Task: estimate the r2SCAN result for SnPO3Cl3 (P-1).
Answer: ΔE_f -1.69 eV per atom

Q: What does HSE06 give for Cs3TlSc2Te6 (C2/c)?
A: The calculated E_gap is 1.77 eV.

Task: estimate the r2SCAN result for Nb4Ge3 (P2/m).
Answer: theoretical density 8.41 g cm⁻³, decomposition energy (negative if stable) 22 meV atom⁻¹, cohesive energy of the solid 5.83 eV per atom and DOS at E_F 0.42 per eV per atom

Task: estimate the r2SCAN result for Mn4Si (Pm-3m).
Answer: largest site-resolved magnetic moment 4.89 Bohr magnetons, magnetization 0.76 T, absolute spin polarisation at the Fermi level 9 % and lowest energy among non-FM spin configurations, referenced to FM -133 meV per magnetic atom

Q: What does r2SCAN give for Ag2Zn2O5 (P2/c)?
A: The cell volume per atom is 12.1 Å³ per atom.

Task: estimate the r²SCAN+U result for SrMnWO6 (P2_1/c) (remark: the magnetic order is undecided).
Answer: largest site-resolved magnetic moment 2.36 Bohr magnetons, magnetization 0.31 T and lowest energy among non-FM spin configurations, referenced to FM 0.0 meV per magnetic atom

Task: estimate the r2SCAN result for the (0001) surface of YScVFe3 (P6_3mc).
Answer: specific surface energy 1.84 J/m^2

Q: What does rev-vdW-DF2 give for HfTe3 (P2_1/m)?
A: The cell volume per atom is 28.8 Å³ per atom.

Q: What does PBEsol+DMFT at 600 K with a fixed double counting, paramagnetic give for Ho3Ru3InGa8 (Pm-3m) (remark: 4f levels left out; 4f moments left out)?
A: The DMFT bandgap E_g in the PM phase is 0.0 eV, the DMFT mass enhancement is 1.10, the electronic specific heat coefficient γ per formula unit from dynamical mean-field theory is 14.7 mJ/(mol K²), the DMFT instantaneous local magnetic moment is 1.47 Bohr magnetons and the long-time local moment from DMFT is 0.10 Bohr magnetons.

Q: What does r2SCAN give for CaTiO3 (R3c)?
A: The net spin moment is 0.00 Bohr magnetons per atom.

Task: estimate the r2SCAN result for the (10-2) surface of Li2Ca2NdYF12 (Pc).
Answer: specific surface energy 0.67 J/m^2

Q: What does r²SCAN+U give for Mn2TiO4 (P-3m1)?
A: The spin-spiral stabilization energy relative to the most stable collinear configuration is 2.4 meV per magnetic atom, the spin rotation per unit length along the spiral propagation direction is 386 ° per nm, the real-space periodicity of the spiral magnetic order is 9 Å and the deviation from collinearity of the nearest mutually rotated spins in the spin spiral is 60 degrees.

Q: What does HSE06 give for Fe2AlMoO6 (R3)?
A: The calculated minimum direct energy gap is 1.51 eV and the theoretical density is 5.50 g cm⁻³.

Q: What does r2SCAN give for Sr2Mo2O5 (Cmcm)?
A: The decomposition energy (negative if stable) is 39 meV atom⁻¹ and the DOS at E_F is 0.21 per eV per atom.

Q: What does r2SCAN give for FeCoAl4 (P4/mmm) (without spin polarization)?
A: The cell volume per atom is 12.5 Å³ per atom.

Q: What does PBEsol give for Zr2TiMo4CrN3 (P4/mmm)?
A: The cell volume per atom is 12.7 Å³ per atom.

Task: estimate the r2SCAN result for ordered Cd0.2Zn0.8Te (P2_1).
Answer: bulk modulus B 47 GPa

Q: What does r2SCAN give for the (111) surface of TaMnAl (Cmcm)?
A: The specific surface energy is 2.49 J/m^2.

Q: What does r²SCAN+rVV10 give for NbSbSe4 (P2/c)?
A: The theoretical density is 5.72 g cm⁻³, the decomposition energy (negative if stable) is 43 meV atom⁻¹ and the cohesive energy of the solid is 3.99 eV per atom.

Task: estimate the r2SCAN result for Na15CaIn4O9F11 (Pm).
Answer: clamped-ion permittivity ε_∞ computed with the r2SCAN functional 2.60

Q: What does r2SCAN give for Ca2TiO4 (Pbam)?
A: The theoretical density is 3.77 g cm⁻³, the decomposition energy (negative if stable) is 43 meV atom⁻¹ and the cohesive energy of the solid is 6.23 eV per atom.

Task: estimate the r²SCAN+rVV10 result for ordered Ba0.4Ca0.6O (C2/m).
Answer: cell volume per atom 16.2 Å³ per atom

Q: What does r²SCAN+U give for WO(BO3) (C2/m) (remark: the magnetic order is undecided)?
A: The net spin moment is 0.17 Bohr magnetons per atom.

Q: What does vdW-DF3-opt2 give for GeTe2 (Pa-3)?
A: The theoretical density is 5.90 g cm⁻³, the decomposition energy (negative if stable) is 77 meV atom⁻¹ and the DOS at E_F is 0.17 per eV per atom.

Experiment gives FeTe2 (frohbergite, Pnnm) a density of 8.094 g/cm³ (X-ray).
Task: estimate the rev-vdW-DF2 result for FeTe2 (P-3m1).
Answer: theoretical density 7.44 g cm⁻³, decomposition energy (negative if stable) 120 meV atom⁻¹ and DOS at E_F 0.75 per eV per atom

Q: What does r²SCAN+U give for Ti2Ge2O5 (Pmm2)?
A: The theoretical density is 4.54 g cm⁻³, the decomposition energy (negative if stable) is 40 meV atom⁻¹ and the DOS at E_F is 0.02 per eV per atom.

Task: estimate the r²SCAN+rVV10 result for Cu2Ge2Te3 (R3).
Answer: net spin moment 0.00 Bohr magnetons per atom

Task: estimate the r²SCAN+U result for Cr4NbW2O14 (P42nm).
Answer: maximal altermagnetic spin-splitting energy 0.50 eV, avg. altermagnetic splitting ΔE_avg 0.078 eV and energy by which the lowest altermagnetic ordering is favored over its best non-AM competitor 3.7 meV per magnetic atom

Q: What does r2SCAN give for Ni3Pd4Zn (P4/mmm) (remark: the magnetic order is undecided)?
A: The net spin moment is 0.00 Bohr magnetons per atom.

Q: What does r2SCAN give for Nb2Mn2Al (C2/m)?
A: The net spin moment is 0.00 Bohr magnetons per atom.

Q: What does r²SCAN+U give for SrCaCrTiO6 (P4_2/n)?
A: The net spin moment is 0.20 Bohr magnetons per atom.

Q: What does r2SCAN give for α-RbN3?
A: The cell volume per atom is 18.6 Å³ per atom.